First-principles data

Q: What does rVV10 give for C2H6Hg (P21/c) (at 0.5 GPa)?
A: The mean atomic volume is 10.2 A^3/atom.

Q: What does r2SCAN-L give for MoSnNa2N4 (I-4)?
A: The effective mass of electrons is 0.52 mₑ.

Q: What does PBEsol give for Ru5MnSi4 (P4/mmm) (remark: not the ground state)?
A: The elastic modulus C33 is 456.4 GPa, the elastic modulus C44 is 87.71 GPa, the largest local spin magnetic moment μ_spin is 3.248 μ_B, the isotropic Poisson ratio (VRH) is 0.308, the isotropic aggregate V_P is 6.835 km s⁻¹ and the transverse sound velocity v_t of the polycrystalline aggregate is 3.599 km s⁻¹.

Task: estimate the PET-OMat-S (machine-learned potential) result for SnCuPd2 (Pmmn).
Answer: mean atomic volume 15.8 A^3/atom

Q: What does LDA give for Nb4Ag (I4/m) (on the lattice of Mo4Ag)?
A: The electronic density of states near the Fermi level (within about 0.2 eV) is 0.931 states/eV per atom.

Q: What does PBEsol give for PtFeF6 (P-31c)?
A: The mean atomic volume is 12.3 A^3/atom.

Task: estimate the BLYP result for AlIn2Sb3 (I4/mmm).
Answer: theoretical VBM–CBM gap 0.00 eV

Task: estimate the HSE06+D3(BJ) result for AlGeS3 (P-31m).
Answer: formation energy -0.84 eV per atom

Q: What does r2SCAN-L give for Hf3ZrSb2As2 (P-3m1) (+1.5% biaxial strain in the (10-10) plane) (remark: doubtful: the average over energy may be far from the value at the Fermi level itself, and can even change the other way)?
A: The electronic density of states near the Fermi level (within about 0.4 eV) is 0.303 states/eV per atom.

Task: estimate the GFN1-xTB (tight binding) result for Ga7P4As3 (R3m).
Answer: elastic modulus C44 30.92 GPa, isotropic Poisson ratio (VRH) 0.267, empirically estimated Vickers hardness 5.275 GPa, isotropic aggregate V_P 5.058 km s⁻¹, transverse sound velocity v_t of the polycrystalline aggregate 2.850 km s⁻¹ and Debye temperature from elastic wave velocities 331.6 K

Q: What does PBE give for PtCo3LaC (P6/mmm)?
A: The mean atomic volume is 13.5 A^3/atom.

Task: estimate the PBEsol result for PbMg2Cl6 (P-31m) (+1.12% shear strain between [1-100] and [11-20]).
Answer: energy at which optical absorption first reaches 10 per micrometre 4.199 eV, R(589 nm) 12.25 %, RI at 589 nm 2.077, imaginary refractive index (589 nm) 0.000, RI at 193 nm 1.302 and imaginary refractive index (193 nm) 0.768

Task: estimate the LDA result for GaNiIrMg (F-43m).
Answer: lowest ω_opt(Γ) (< 0 if imaginary) 156.8 cm-1

Q: What does PBEsol give for SnAg2BeTe3S (P1)?
A: The formation energy is -0.21 eV per atom.

Task: estimate the HSE06 result for In2Y6CN (P4/mmm).
Answer: electronic density of states near the Fermi level (within about 0.2 eV) 0.258 states/eV per atom

Task: estimate the HSE06@PBE result for a sheet of Sb2S3 (+1.6% uniaxial strain along a shortest lattice vector).
Answer: theoretical minimum direct band gap 2.060 eV

Q: What does r2SCAN give for K3SeO4F (I4/mcm)?
A: The formation energy is -1.88 eV per atom.

Task: estimate the MACE-MPA-0 (machine-learned potential) result for MoFeMn2O6 (R3).
Answer: arithmetic mean of the Voigt and Reuss shear moduli 32.35 GPa, E_VRH 88.24 GPa, elastic modulus C11 177.1 GPa, elastic modulus C12 99.80 GPa, elastic modulus C13 65.34 GPa and elastic modulus C33 162.7 GPa

Task: estimate the AM05 result for YZrN2 (P4/mmm).
Answer: mean atomic volume 12.9 A^3/atom

Task: estimate the PBEsol result for Ba6SnO8 (Fm-3m) (on the lattice of Sr6SnO8).
Answer: bulk modulus B_0 162 GPa

Task: estimate the PBEsol result for Co4Cu3 (I4/mmm) (on the lattice of Co4Pt3).
Answer: electronic density of states near the Fermi level (within about 0.2 eV) 0.877 states/eV per atom, spin polarization near the Fermi level -60.16 %, arithmetic mean of the Voigt and Reuss shear moduli 48.87 GPa, E_VRH 122.4 GPa, elastic modulus C11 150.3 GPa and elastic modulus C12 27.44 GPa

Task: estimate the r2SCAN result for SnCuCoSc (F-43m).
Answer: unit-cell parameter a 6.261 angstrom, D_calc 7.744 g/cm³ and mean NN distance 2.711 angstrom

Q: What does rVV10 give for C3I3As3 (R-3c) (at 3 GPa)?
A: The effective mass of electrons is 0.53 mₑ.

Task: estimate the M06-SX result for AgNiSn (F-43m).
Answer: electronic density of states near the Fermi level (within about 0.2 eV) 0.358 states/eV per atom and mean carrier speed at the Fermi energy 12.36 10⁵ m/s